When 2H-WS2:Fe (P63/mmc, [Fe] = 7.7×10²⁰ cm⁻³, 4.17% of W sites) (bulk layered crystal, periodic array of neutral dopants, at the undoped r2SCAN+rVV10 lattice, third-lowest competing form, site symmetry -6m2) is calculated with r2SCAN+rVV10 (remark: not checked against measurements), the energy relative to the preferred form with site symmetry -6m2 is 0.270 eV, the mean nearest-neighbour distance of iron is 2.309 Å, the distance of Fe from the ideal lattice position is 0.00 Å and the spin magnetic moment per dopant atom is 2 Bohr magnetons.